Calculated properties

crystal  case  method  remark  activation energy in the easiest direction minus the bulk value [eV]  ΔQ + E_seg for the direction of lowest activation energy, with ΔQ = Qgb − Q_bulk [eV]
diffusive transport of fluorine along the Cu(111)/TiN(111) coincidence interface (TiN terminated by N)  4:3 supercell match, relative rotation 30°, with the strain (-2.4% and -2.4%) applied to TiN  RPBE  the same calculation in r2SCAN missed its lab check; an idealized interface; some host atoms leave their sites in the lowest form  -0.47  -1.38